DFT results

| compound | space group | system | theory | remark | nuclear quadrupole coupling constant of ¹⁷O [MHz] | integrated spin magnetization in the atom's Voronoi volume [electrons] |
|---|---|---|---|---|---|---|
| monoclinic hafnium oxide | No. 14 | (La_Hf + F_O) complex, charge -1, spin 1/2, on the O site with 3 Hf at a mean 2.08 Å, about C1 symmetry, nucleus: O with 4 Hf at 2.12 to 2.29 Å, 2.12 Å from the atom with the most spin | r²SCAN on HSE06 geometries | this charge is never the stable one | 0.31 | 0.085 |